With r2SCAN, we obtain for Pt<sub>2</sub>InGe (Pmn2<sub>1</sub>, orthorhombic) a density ρ of 13.50 g cm⁻³, an E<sub>hull</sub> (compound itself excluded from the hull) of 50 meV atom⁻¹, a cohesive energy of 4.94 eV atom⁻¹ and a DOS(E<sub>F</sub>) of 0.29 per eV per atom.

With r2SCAN+rVV10, we obtain for SrC2-II (C2/c) a density ρ of 3.26 g cm⁻³, an E<sub>hull</sub> (compound itself excluded from the hull) of 29 meV atom⁻¹ and a cohesive energy of 5.93 eV atom⁻¹. Experimentally, SrC2 (tetragonal, I4/mmm) has a density of 3.2 g/cm³.

Calculations on BaCuFeO<sub>3</sub> (Ima2, orthorhombic) with r2SCAN+U yield a density ρ of 4.80 g cm⁻³ and an E<sub>hull</sub> (compound itself excluded from the hull) of 58 meV atom⁻¹.

With r2SCAN+rVV10, we obtain for Ni<sub>3</sub>In<sub>2</sub> (P6<sub>3</sub>/mmc, hexagonal) (treated as non-magnetic) a density ρ of 9.06 g cm⁻³, a cohesive energy of 4.16 eV atom⁻¹ and a DOS(E<sub>F</sub>) of 0.285 per eV per atom.

With r2SCAN, we obtain for CaZnSnN<sub>2</sub> (P2<sub>1</sub>/m, monoclinic) a density ρ of 5.70 g cm⁻³, an E<sub>hull</sub> (compound itself excluded from the hull) of -47 meV atom⁻¹ and a cohesive energy of 3.84 eV atom⁻¹.

With r2SCAN+U, we obtain for Mn<sub>3</sub>Ru<sub>2</sub>O<sub>10</sub> (P4<sub>2</sub>/mnm, tetragonal) a density ρ of 5.86 g cm⁻³ and a DOS(E<sub>F</sub>) of 0.116 per eV per atom.

With r2SCAN+rVV10, we obtain for CoTa2S6 (R-3m) a density ρ of 6.11 g cm⁻³, an E<sub>hull</sub> (compound itself excluded from the hull) of 87 meV atom⁻¹, a cohesive energy of 5.35 eV atom⁻¹ and a DOS(E<sub>F</sub>) of 0.57 per eV per atom.

Calculations on Bi6Po2Te4Se3 (C2/m) with r2SCAN+D4 yield a density ρ of 7.96 g cm⁻³.